- RePt2SSe5 in P3m1, trigonal: r²SCAN+rVV10 (remark: doubtful) bulk modulus B 43 GPa
- Li3SeH in Pm-3m, cubic: PBEsol calculated direct band gap 3.967 eV
- Hf3Zr3GaBi2 in P-62m, hexagonal, +3% equibiaxial strain in (11-20): r2SCAN unit-cell edge length a 7.755 angstrom, lattice parameter c 4.107 angstrom, mass per unit volume 10.34 g/cc, average nearest-neighbor distance ⟨dNN⟩ 2.867 angstrom, shortest Hf–X distance (X in the first shell) 2.711 angstrom, longest center-to-vertex distance in the Hf coordination polyhedron 3.602 angstrom
- V5Ge in P-62m, hexagonal, in the unit cell of Ti5Ge: OFR2 mean density of states in a window of roughly ±0.2 eV centred on EF 1.695 states/eV per atom
- BaSiN2 in I-42d, tetragonal: PBEsol bulk modulus B 140 GPa
- Cu2InGaS4 in I-42m: HSE06 strong-absorption edge at α = 10 × 10⁴ cm⁻¹ 2.748 eV, reflectance R at λ = 589 nm 22.42 %, index of refraction n for 589 nm light 2.774, 589 nm extinction coefficient 0.243, index of refraction n for 193 nm light 2.496, 193 nm extinction coefficient 1.553
- krypton in Fm-3m, cubic, under 4.5 GPa pressure: optB86b-vdW mean atomic volume 31.4 Å³/atom
- MgZrPdIn in F-43m: PBEsol C44 55.01 GPa, Hill-averaged Poisson ratio 0.379
- Ni5Co2Pt4 in Cm, monoclinic, in the unit cell of Ni5Co2Cu4: HSE06 calculated band-gap energy 0.00 eV
- CaCd in Fd-3m, cubic: PBEsol formation energy from the elements -0.25 eV atom⁻¹
- TaSi2C3 in P3m1, at 6 GPa: PBEsol mean density of states in a window of roughly ±0.4 eV centred on EF 0.210 states/eV per atom
- calcium nitride fluoride in Fd-3m, cubic: r2SCAN (remark: doubtful) hole effective mass (harmonic mean over directions) 2.972 m_0
- Zr2Ir2Al3Ga in Cm, monoclinic, (010)-plane biaxial strain: +3%, cell clamped out of plane: PBEsol mean density of states in a window of roughly ±0.2 eV centred on EF 0.473 states/eV per atom, E(ε) − E(0) 28.11 meV per atom, mean in-plane stress σ∥ (positive = tensile) 8.458 GPa
- PbHg2Se2Te in P3m1: r2SCAN mean atomic volume 27.0 Å³/atom
- Sn2BiAsSe2S3 in Cm: r2SCAN formation energy from the elements -0.29 eV atom⁻¹
- Ba2SiS4 in Ama2: LDA average electron effective mass 0.98 m_0
- Hf6GeSi in Pm-3: PBEsol mean density of states in a window of roughly ±0.2 eV centred on EF 1.134 states/eV per atom, isotropic shear modulus μ (Hill approximation) 53.43 GPa, Young's modulus E in the Hill approximation 140.3 GPa, C11 247.4 GPa, C12 64.02 GPa, C44 36.62 GPa
- vanadium(IV) oxide in Cmcm, orthorhombic, +2.25% equibiaxial strain in (001): r2SCAN (remark: doubtful: the cells may be in different spin or electronic states, so their differences needn't come from the stated change) mean density of states in a window of roughly ±0.4 eV centred on EF 0.245 states/eV per atom, E(ε) − E(0) 4.063 meV per atom, mean in-plane stress σ∥ (positive = tensile) 4.666 GPa
- C8H32N4O16P4 in I-4, tetragonal, under 4 GPa pressure: optB86b-vdW average electron effective mass 1.22 m_0
- low cristobalite (silicon(IV) oxide): HSE06 unit-cell edge length a 5.069 angstrom, lattice parameter c 7.086 angstrom, mass per unit volume 2.192 g/cc, average nearest-neighbor distance ⟨dNN⟩ 1.609 angstrom, shortest Si–X distance (X in the first shell) 1.609 angstrom, longest center-to-vertex distance in the Si coordination polyhedron 1.609 angstrom; vs measured: a = 4.973, c = 6.924 Å (α-cristobalite), density 2.26 g/cm³ (cristobalite, X-ray density, phase in fly ash sintered at 1200 C, X-ray diffraction)
- FeNi3B4 in Pmm2, orthorhombic: r2SCAN net magnetic moment μ 0.20 μB/atom
- InGaSTe in R3m, rhombohedral: HSE06+D3(BJ) calculated band-gap energy 1.36 eV
- Zr3Sc3Rh4In6 in Amm2, orthorhombic: MACE-MPA-0 (machine-learned potential) isotropic shear modulus μ (Hill approximation) 41.77 GPa, Young's modulus E in the Hill approximation 108.8 GPa, Hill-averaged Poisson ratio 0.302, polycrystalline longitudinal sound velocity 4.353 km s⁻¹, transverse sound velocity vt of the polycrystalline aggregate 2.317 km s⁻¹, Debye characteristic temperature from elastic data 283.3 K
- LuInCr2O8 in P-3m1, trigonal: PBEsol hole effective mass (harmonic mean over directions) 1.438 m_0, isotropic shear modulus μ (Hill approximation) 15.50 GPa, C11 84.40 GPa, C12 38.34 GPa, C44 12.15 GPa
- FeCu2Al4 in R-3m, rhombohedral: optB88-vdW (remark: doubtful: it includes the strain energy of another functional's geometry) energy per atom referenced to the R3m structure -29.83 meV per atom
- Ni4In2SnSb in Pm, on the lattice of Cu4In2SnSb: PBEsol+DMFT maximum PM-phase persistent d-shell moment 0.082 μB, max. instantaneous d moment 0.988 μB, quasiparticle mass enhancement 1.364
- HgZn3Se4 in P-4m2, tetragonal: BLYP min. optical phonon freq. at Γ (imag. as negative) 22.07 cm-1
- CaCuO2 in Cmmm, orthorhombic, +1.5% equibiaxial strain in (010): PBEsol mean density of states in a window of roughly ±0.2 eV centred on EF 0.271 states/eV per atom, E(ε) − E(0) 4.332 meV per atom, mean in-plane stress σ∥ (positive = tensile) 3.899 GPa
- Hf4Ti2SiGe3 in Amm2, orthorhombic, -1.2% uniaxial deformation along [100]: PBEsol mean atomic volume 17.3 Å³/atom
- PdCuGa2 in P4/mmm: mBEEF mean density of states in a window of roughly ±0.2 eV centred on EF 0.280 states/eV per atom, avg. Fermi velocity vF 8.966 10⁵ m/s
- Hf2RhZn3 in P4mm, tetragonal: PET-MAD-S 1.6 (machine-learned potential) mean atomic volume 16.4 Å³/atom
- CsK2AsO4 in I-42m: LDA (remark: doubtful) hole effective mass (harmonic mean over directions) 3.528 m_0